Simulation summary

At the r²SCAN with spin-orbit coupling in second variation level, MnICl in Pmm2, no. 25 shows an anisotropy constant K in r2SCAN of 0.04 MJ/m³, an anisotropy energy per magnetic atom in r2SCAN of 0.027 meV and an orbital moment of the most magnetic atom in r2SCAN of 0.017 μB.

At the r²SCAN with spin-orbit coupling in second variation level, Zr2MnFe3 in R-3m, no. 166 shows an anisotropy constant K in r2SCAN of 0.48 MJ/m³, an anisotropy energy per magnetic atom in r2SCAN of 0.045 meV and an orbital moment of the most magnetic atom in r2SCAN of -0.006 μB.

According to r²SCAN with spin-orbit coupling in second variation, Na2FeGaO4 in R-3m, no. 166 has an anisotropy constant K in r2SCAN of -0.49 MJ/m³, an anisotropy energy per magnetic atom in r2SCAN of -0.255 meV and an orbital moment of the most magnetic atom in r2SCAN of 0.012 μB.

At the r²SCAN with spin-orbit coupling in second variation level, WMn4Ni in P4/mmm, no. 123 shows an anisotropy constant K in r2SCAN of -9.19 MJ/m³, an anisotropy energy per magnetic atom in r2SCAN of -0.776 meV and an orbital moment of the most magnetic atom in r2SCAN of 0.004 μB.